{"formula": "fluorinated r-GeO2(110) with 5.6 terminal F and 5.6 μ-F per nm²", "case": "etch step *GeF2 + *O + HF(g) + HF(g) → *GeF2-F + *O-H + HF(g) (HF splitting its H-F bond over GeF2 and O, with a second HF as the proton's relay), site Ge initially bonded to O at 1.84, 1.84, 1.86, 1.86 Å and F at 1.92, 1.92 Å, 1.07 nm² cell", "xc": "r²SCAN+rVV10", "remark": "sensitive to the slab's thickness", "Ge-F distance at the transition state (a bond that the reaction forms) [Å]": 1.81, "F-H distance at the transition state (a bond that the reaction forms) [Å]": 1.01, "O-H distance at the transition state (a bond that the reaction forms) [Å]": 1.29, "F-H distance at the transition state (a bond that the reaction breaks, shorter of two) [Å]": 1.15, "F-H distance at the transition state (a bond that the reaction breaks, longer of two) [Å]": 1.36, "lower bound on the transition state's imaginary frequency [cm-1]": 646}